[PBEsol] NbCs2I6 (Fm-3m, No. 225): longitudinal sound speed in the polycrystalline material = 2.025 km/s, transverse sound velocity vt of the polycrystalline aggregate = 1.130 km/s, Debye temperature derived from elastic moduli = 109.0 K
[PBEsol] NiV6P (P3, No. 143): longitudinal sound speed in the polycrystalline material = 7.330 km/s, transverse sound velocity vt of the polycrystalline aggregate = 3.989 km/s, Debye temperature derived from elastic moduli = 576.8 K